Simulation summary

ordered ZnSiAs1.5P0.5 in C2
functional: r2SCAN+SOC
Seebeck coefficient along the most conductive principal axis at 900 K without doping: -2 μV/K
intrinsic thermopower along the second most conductive direction at 900 K: -107 μV/K
Seebeck coefficient S of the undoped material at 900 K along the principal axis of lowest conductivity: -82 μV/K

CaSn4Se5 in Immm
functional: HSE06+SOC
intrinsic a-axis thermopower at room temperature: 180 μV/K
intrinsic a-axis thermopower at 600 K: 79 μV/K
intrinsic a-axis thermopower at 900 K: 49 μV/K
intrinsic Seebeck coefficient along the b axis at room temperature: 93 μV/K
intrinsic Seebeck coefficient along the b axis at 600 K: 71 μV/K
intrinsic Seebeck coefficient along the b axis at 900 K: 67 μV/K

LaY2N3 in C2/m
functional: HSE06+SOC
Seebeck coefficient along the most conductive principal axis at 600 K without doping: -252 μV/K
Seebeck coefficient along the most conductive principal axis at 900 K without doping: -191 μV/K
intrinsic thermopower along the second most conductive direction at 600 K: -425 μV/K
intrinsic thermopower along the second most conductive direction at 900 K: -291 μV/K
Seebeck coefficient S of the undoped material at 600 K along the principal axis of lowest conductivity: -433 μV/K
Seebeck coefficient S of the undoped material at 900 K along the principal axis of lowest conductivity: -310 μV/K

YbCd2Sb2 (ytterbium cadmium antimonide) in P-3m1
functional: r2SCAN+SOC
remark: The undoped crystal's own electrons and holes change the coefficient by 10 μV/K or more up to 10²¹ per cm³ at 300 K, up to 10²¹ at 600 K and up to 10²¹ at 900 K, and the second set's often at heavier doping and lower temperature too. Those values, of which some even have their sign reversed, hang on the overlap, and on giving electrons and holes the same relaxation time. r2SCAN can close a real gap
undoped Seebeck coefficient at room temperature: -46 μV/K
undoped Seebeck coefficient at 600 K: -69 μV/K
undoped Seebeck coefficient at 900 K: -76 μV/K

Hf2Pd2AlBi in I-42d
functional: r2SCAN+SOC
remark: The undoped crystal's own electrons and holes change the coefficient by 10 μV/K or more up to 10¹⁹ per cm³ at 600 K and up to 10²⁰ at 900 K, and the second set's often at heavier doping and lower temperature too. Those values, of which some even have their sign reversed, hang on the gap, and on giving electrons and holes the same relaxation time. HSE06 gives these bands a gap of 0.56 eV
intrinsic a-axis thermopower at room temperature: -269 μV/K
intrinsic a-axis thermopower at 600 K: -135 μV/K
intrinsic a-axis thermopower at 900 K: -112 μV/K
Seebeck coefficient along c at zero doping and T = 300 K: 171 μV/K
Seebeck coefficient along c at zero doping and T = 600 K: -10 μV/K
Seebeck coefficient along c at zero doping and T = 900 K: -45 μV/K

ZrInCuSe2S in Cmcm
functional: HSE06+SOC
intrinsic a-axis thermopower at 600 K: -514 μV/K
intrinsic a-axis thermopower at 900 K: -376 μV/K
intrinsic Seebeck coefficient along the b axis at 600 K: 694 μV/K
intrinsic Seebeck coefficient along the b axis at 900 K: 515 μV/K
Seebeck coefficient along c at zero doping and T = 600 K: 618 μV/K
Seebeck coefficient along c at zero doping and T = 900 K: 493 μV/K

TaMoN in P4/nmm
functional: HSE06+SOC
intrinsic a-axis thermopower at room temperature: 2 μV/K
intrinsic a-axis thermopower at 600 K: 6 μV/K
intrinsic a-axis thermopower at 900 K: 9 μV/K
Seebeck coefficient along c at zero doping and T = 300 K: -3 μV/K
Seebeck coefficient along c at zero doping and T = 600 K: -5 μV/K
Seebeck coefficient along c at zero doping and T = 900 K: -6 μV/K

SrSnS2 in Cm
functional: HSE06+SOC
undoped Seebeck coefficient at 600 K: -7 μV/K
undoped Seebeck coefficient at 900 K: -18 μV/K

rock-salt LaN in Fm-3m
functional: r2SCAN+SOC
remark: The undoped crystal's own electrons and holes change the coefficient by 10 μV/K or more up to 10¹⁹ per cm³ at 300 K, up to 10²⁰ at 600 K and up to 10²⁰ at 900 K, and the second set's often at heavier doping and lower temperature too. Those values, of which some even have their sign reversed, hang on the gap, and on giving electrons and holes the same relaxation time. r2SCAN usually makes a gap too narrow. HSE06 gives these bands a gap of 0.65 eV
undoped Seebeck coefficient at room temperature: -131 μV/K
undoped Seebeck coefficient at 600 K: -78 μV/K
undoped Seebeck coefficient at 900 K: -57 μV/K

half-Heusler NiHoSb
functional: r2SCAN+SOC
remark: The undoped crystal's own electrons and holes change the coefficient by 10 μV/K or more up to 10¹⁹ per cm³ at 600 K and up to 10²⁰ at 900 K, and the second set's often at heavier doping and lower temperature too. Those values hang on the gap, and on giving electrons and holes the same relaxation time. In the DFT code and without spin-orbit coupling, HSE06 gives these bands a gap of 0.44 eV
undoped Seebeck coefficient at room temperature: 144 μV/K
undoped Seebeck coefficient at 600 K: 61 μV/K
undoped Seebeck coefficient at 900 K: 27 μV/K

AgGaTe2 (silver gallium telluride) in I-42d
functional: HSE06+SOC
undoped Seebeck coefficient at 600 K: -535 μV/K
undoped Seebeck coefficient at 900 K: -343 μV/K

Li2CuAs (lithium copper arsenide) in P6_3/mmc
functional: HSE06+SOC
undoped Seebeck coefficient at room temperature: 29 μV/K
undoped Seebeck coefficient at 600 K: 42 μV/K
undoped Seebeck coefficient at 900 K: 45 μV/K